Computed values

According to PBEsol+DMFT, Ti-site Nb (Nb_Ti) in Ti₂CrCo intermetallic (Fm3̄m, cubic) (site fraction 1/16) (remark: doubtful: the result may owe much to the strain of another method's geometry) has a largest long-lived d-shell local moment in the paramagnetic state of 1.164 μB and a maximum equal-time d-shell moment of 2.242 μB.

At the PBEsol+DMFT level, Rh-site Sc (Sc_Rh) in palladium rhodium selenide PdRhSe₃ (R3̄, rhombohedral) (site fraction 1/6) shows a largest long-lived d-shell local moment in the paramagnetic state of 0.108 μB and a maximum equal-time d-shell moment of 1.233 μB.

According to PBEsol+DMFT, PdNi intermetallic (P3m1, trigonal) has a largest long-lived d-shell local moment in the paramagnetic state of 0.581 μB, a maximum equal-time d-shell moment of 1.063 μB and a quasiparticle mass enhancement factor m*/mb of 2.675.

According to PBEsol+DMFT, Br-site Se (Se_Br) (next to 1 Mn) in rubidium manganese bromide Rb₂MnBr₄ (I4/mmm, tetragonal) (site fraction 1/16) has a largest long-lived d-shell local moment in the paramagnetic state of 4.849 μB and a maximum equal-time d-shell moment of 4.864 μB.

According to PBEsol+DMFT, the (100) surface of iron thallium selenide Fe₂TlSe₂ (I4/mmm, tetragonal) (t_film = 5.4 Å) has a largest long-lived d-shell local moment in the paramagnetic state of 2.623 μB and a maximum equal-time d-shell moment of 2.807 μB.

At the PBEsol+DMFT level, Pd3Te2 (Cmcm) shows a largest long-lived d-shell local moment in the paramagnetic state of 0.036 μB, a maximum equal-time d-shell moment of 0.734 μB and a quasiparticle mass enhancement factor m*/mb of 1.040.

According to PBEsol+DMFT, In substituting for Ti in L12 TiAl3 (Pm-3m) (1 in 8) has a largest long-lived d-shell local moment in the paramagnetic state of 0.200 μB and a maximum equal-time d-shell moment of 1.671 μB.

At the PBEsol+DMFT level, C-site Br (Br_C) in Ti₂GaC MAX phase (P6₃/mmc, hexagonal) (site fraction 1/8) shows a largest long-lived d-shell local moment in the paramagnetic state of 0.144 μB and a maximum equal-time d-shell moment of 1.606 μB.

According to PBEsol+DMFT, FeCo₄Ir₇ intermetallic (P2/m, monoclinic) has a largest long-lived d-shell local moment in the paramagnetic state of 1.956 μB and a maximum equal-time d-shell moment of 2.464 μB.

At the PBEsol+DMFT level, the neutral Al vacancy (V_Al) (next to 4 Al and 12 Fe) in ScFe₈Al₃ intermetallic (P3m1, trigonal) (calculated in a cell of 36 atoms) shows a largest long-lived d-shell local moment in the paramagnetic state of 1.472 μB and a maximum equal-time d-shell moment of 2.212 μB.

According to PBEsol+DMFT, a freestanding sheet of VPt₂S₄Te₂ (C2/m, monoclinic) (2-layer) has a largest long-lived d-shell local moment in the paramagnetic state of 1.333 μB, a maximum equal-time d-shell moment of 2.128 μB and a quasiparticle mass enhancement factor m*/mb of 2.769.

According to PBEsol+DMFT, the cesium copper fluoride CsCuF₃ (I4/mcm, tetragonal) has a largest long-lived d-shell local moment in the paramagnetic state of 0.951 μB and a maximum equal-time d-shell moment of 0.980 μB.

At the PBEsol+DMFT level, the (110) surface of Ti₃RhZn₂ intermetallic (P4mm, tetragonal) (t_film = 6.6 Å) shows a largest long-lived d-shell local moment in the paramagnetic state of 0.663 μB, a maximum equal-time d-shell moment of 1.825 μB and a quasiparticle mass enhancement factor m*/mb of 1.482.

At the PBEsol+DMFT level, La-site Ca (Ca_La) in lithium lanthanum iron oxide LiLa₂FeO₆ (R3̄, rhombohedral) (site fraction 1/8) (remark: not the ground state) shows a largest long-lived d-shell local moment in the paramagnetic state of 2.772 μB and a maximum equal-time d-shell moment of 3.057 μB.

According to PBEsol+DMFT, Nb₂W₅C₂N₅ (P6̄m2, hexagonal) has a largest long-lived d-shell local moment in the paramagnetic state of 0.000 μB and a maximum equal-time d-shell moment of 1.587 μB.

At the PBEsol+DMFT level, Cr-site Co (Co_Cr) in zinc chromium aluminum oxide Zn₂CrAl₃O₈ (R3̄m, rhombohedral) (site fraction 1/4) shows a largest long-lived d-shell local moment in the paramagnetic state of 3.751 μB and a maximum equal-time d-shell moment of 3.780 μB.

According to PBEsol+DMFT, the manganese cobalt phosphide MnCo₆P₄ (P6̄m2, hexagonal) has a largest long-lived d-shell local moment in the paramagnetic state of 3.556 μB and a maximum equal-time d-shell moment of 3.705 μB.

According to PBEsol+DMFT, As substituting for Si (site 3 of 3) in La2MnIr3Si4 (C222) (1 in 12) has a largest long-lived d-shell local moment in the paramagnetic state of 2.646 μB and a maximum equal-time d-shell moment of 3.035 μB.

According to PBEsol+DMFT, the (110) surface of Pt2Ni3Al5 (P4/mmm) (6.3 Å film) has a largest long-lived d-shell local moment in the paramagnetic state of 0.093 μB, a maximum equal-time d-shell moment of 0.948 μB and a quasiparticle mass enhancement factor m*/mb of 1.157.

At the PBEsol+DMFT level, Pt-site Ir (Ir_Pt) (site 1 of 3) in Fe₂Co₃Pt₅ intermetallic (P4/mmm, tetragonal) (x_Ir = 20%) shows a largest long-lived d-shell local moment in the paramagnetic state of 2.485 μB and a maximum equal-time d-shell moment of 2.753 μB.

According to PBEsol+DMFT, Ta-site Mo (Mo_Ta) in beta-Ta₂N (site fraction 1/18) has a largest long-lived d-shell local moment in the paramagnetic state of 0.133 μB and a maximum equal-time d-shell moment of 1.743 μB.

According to PBEsol+DMFT, the barium palladium tin antimonide BaPd₂SnSb (P4/nmm, tetragonal) has a largest long-lived d-shell local moment in the paramagnetic state of 0.025 μB, a maximum equal-time d-shell moment of 0.665 μB and a quasiparticle mass enhancement factor m*/mb of 1.012.

According to PBEsol+DMFT, the cesium lead chromium chloride Cs₂PbCrCl₆ (I4/m, tetragonal) has a largest long-lived d-shell local moment in the paramagnetic state of 3.862 μB and a maximum equal-time d-shell moment of 3.922 μB.

According to PBEsol+DMFT, S-site Bi (Bi_S) in 2H-NbS₂ (site fraction 1/16) has a largest long-lived d-shell local moment in the paramagnetic state of 0.177 μB and a maximum equal-time d-shell moment of 1.706 μB.